Formula  Space group  Case  Theory  Remark  Result  experimental value
WSSe  -  two-dimensional crystal, bilayer, 0° twist, S atop Se  PBE+D3(BJ)  -  a-axis lattice constant 3.217 Å; mean NN distance 2.454 Å; out-of-plane distance between the outermost atoms 10.10 Å; center-to-center interlayer distance 6.836 Å  -
ordered Ge0.5Sn0.5O2  P21/m, No. 11  -  RPBE  doubtful  harmonic average of the effective mass of holes over crystal directions 2.574 mₑ  -
ordered Y2Al0.5Ga0.5N3  P-3m1, No. 164  superlattice with 1/1 periodicity  GGA-PBE  -  harmonic average of the effective mass of holes over crystal directions 0.501 mₑ  -
thallous oxide  -  two-dimensional crystal, parallel bilayer, Tl-on-Tl stacking  HSE06@PBE  -  EA 4.0 eV  -
Au2AgIn  Pmm2, No. 25  -  PBE+D4  -  electronic DOS in a window of about ±0.4 eV centered on the Fermi energy 0.262 states/eV per atom  -
Bi2Te3  -  sheet, two layers, parallel, Te over Te  HSE06@PBE  -  computed minimum direct band gap 1.318 eV  -
Sc2ZrAs2S2  Pmmm, No. 47  -  GGA-PBEsol  -  a-axis lattice constant 5.171 Å; b-axis length 5.275 Å; length of lattice vector c 5.305 Å; density 4.534 g/cc; mean NN distance 2.593 Å; mean interatomic distance between sulfur and its 4 nearest neighbouring atoms 2.615 Å  -
ordered MnAs0.5P0.5  Pmc21, No. 26  superlattice with 3/3 periodicity  WC  -  net magnetic moment μ 0.7 μB/atom  -
PdPtNi2Zn4  Pmmm  1 + 1 superlattice  GGA-PBE  -  electronic DOS in a window of about ±0.4 eV centered on the Fermi energy 0.312 states/eV per atom; Voigt–Reuss–Hill shear modulus 59.11 GPa; polycrystalline Young's modulus (Hill) 156.9 GPa  -
NbMoCr2Al2C2  P3m1  1 + 1 superlattice  LDA  -  electronic DOS in a window of about ±0.4 eV centered on the Fermi energy 0.664 states/eV per atom  -
Zr3CN  R3m  -  PET-OMat-S (machine-learned potential)  -  bulk elastic modulus 162 GPa  -
HfSeTe  -  sheet  LDA  doubtful: it includes the strain energy of another functional's geometry  ΔHf -1.0 eV atom⁻¹  -
AlInGa2N2As2  Pm  1 + 1 superlattice  MACE-MPA-0 (machine-learned potential)  -  V/N 18 Å³ per atom  -
ordered Hf0.5Ti0.5Ge  Amm2, No. 38  -  optB86b-vdW  -  electronic DOS in a window of about ±0.4 eV centered on the Fermi energy 0.528 states/eV per atom  -
ordered Cd0.25Mg0.75Se0.5S0.5  Cm, No. 8  superlattice with 1/1 periodicity  WC  -  ΔHf -1.2 eV atom⁻¹  -
rhombohedral BiAlO3  -  -  GGA-PBEsol  -  V/N 11 Å³ per atom  -
ordered Nb0.5Ta0.5Si2  F222, No. 22  -  PET-OMAD-S (machine-learned potential)  -  ΔHf -0.6 eV atom⁻¹  -
tantalum(IV) sulfide  -  two-dimensional crystal, bilayer, 180° twist, S on top of S  rev-vdW-DF2  -  work function 6.2 eV  -
BN  -  sheet, two layers, parallel, N over N  PBE+D2  -  EA 1.7 eV  -
cubic perovskite MgAgF3  Pm-3m, No. 221  -  GGA-PBE  -  ΔHf -2.5 eV atom⁻¹  -
Hf2Zr2CN3  Cm  4 + 4 superlattice  PET-OMAD-S (machine-learned potential)  -  V/N 12 Å³ per atom  -
NbMoSe2S2  Cm  1 + 1 superlattice  r²SCAN  doubtful  electronic DOS in a window of about ±0.4 eV centered on the Fermi energy 0.427 states/eV per atom  -
ordered KCl0.5I0.5  R-3m, No. 166  -  PBE0@PBE  -  computed band-gap energy 5.8 eV  -
BiSbSe2Te  -  two-dimensional crystal, bilayer, 180° twist, Se on top of Se  r2SCAN+D3(BJ)  -  computed band-gap energy 1.0 eV  -
KInOSe  Pmm2, No. 25  -  PBE+D3(BJ)  -  V/N 26 Å³ per atom  -
ordered In0.5Ga0.5P0.5Sb0.25As0.25  Pmm2, No. 25  superlattice with 1/1 periodicity  GGA-PBE  -  V/N 27 Å³ per atom  -
CoCu  P4/nmm  2 + 2 superlattice  LDA (VWN)  -  computed band-gap energy 0.0 eV  -
BiSbSTe2  -  two-dimensional crystal, bilayer, 180° twist, Te on top of Te  PBE+D3(BJ)  doubtful  EA 4.3 eV  -
PbHgTe2  -  two-dimensional crystal, 2L, θ = 0°, Te-over-hollow registry  r2SCAN+rVV10  doubtful  EA 4.8 eV  -
molybdenum(IV) sulfide  -  two-dimensional crystal, parallel bilayer, S-on-S stacking  HSE  -  computed minimum direct band gap 2.390 eV  -
cubic barium titanium oxide  Pm-3m, No. 221  -  B3LYP  -  computed band-gap energy 3.5 eV  band gap 3.41 eV (thermal gap from high-temperature equilibrium conductivity (above 600 C), conductivity minimum vs PO2)
SnBiSbS4  -  two-dimensional crystal  r²SCAN  -  computed band-gap energy 0.9 eV  -